Calculated properties

Within r2SCAN+rVV10+SOC, Al substituting for Zn (site 4 of 4) in Be2Zn4SeTe5 (Cm) (1 in 12) is found to have a computed widest gap near the Fermi level of 1.691 eV and a computed gap between filled and empty levels of 0.000 eV. Within hybrid DFT (HSE06), a C_{Ni} center in nickel tantalate (NiTa2O6) (P4_2/mnm) (1 in 4) is found to have a computed widest gap near the Fermi level of 4.372 eV, a computed gap between filled and empty levels of 4.372 eV, a net spin moment of the cell of 6 μB and a largest spin moment on one atom of 1.775 μB. Within DSH, ordered AlP0.25As0.5Sb0.25 (I-42m) is found to have a computed widest gap near the Fermi level of 1.946 eV and a computed gap between filled and empty levels of 1.946 eV. Within hybrid DFT (HSE06), a neutral v_{La} center in GaLaSe2 (Pmc2_1) (32-atom cell) is found to have a computed widest gap near the Fermi level of 0.671 eV and a computed gap between filled and empty levels of 0.000 eV. Within hybrid DFT (HSE06), InN7Sc4Y2 (R-3m) is found to have a computed widest gap near the Fermi level of 1.288 eV and a computed gap between filled and empty levels of 1.288 eV. LiSr4B3N6 (Im-3m) was studied in hybrid DFT (HSE06), where its computed widest gap near the Fermi level equals 3.216 eV and its computed gap between filled and empty levels equals 3.216 eV. Within DFT (LDA), a neutral v_{P} center in Al2Cs2O9P2 (P-1) (45-atom cell) is found to have a computed widest gap near the Fermi level of 2.502 eV and a computed gap between filled and empty levels of 0.895 eV. A neutral v_{Ni} center in Na2NiO2 (Cmc2_1) (30-atom cell) was studied in DFT-PBEsol, where its computed widest gap near the Fermi level equals 0.748 eV and its computed gap between filled and empty levels equals 0.000 eV.